Simulation summary

HSE06 predicts that the (100) surface of AlTlI$_{4}$ (P2$_{1}$/c, #14) (top layer 2 I, then Tl, from the bulk band edges) has an ionization potential of 6.85 eV. HSE06 predicts that the (010) surface of FeC$_{6}$H$_{2}$O$_{4}$N$_{2}$·2H$_{2}$O (P-1, #2) (top layer H, then O, H and O, from the bulk band edges) has an ionization potential of 5.46 eV.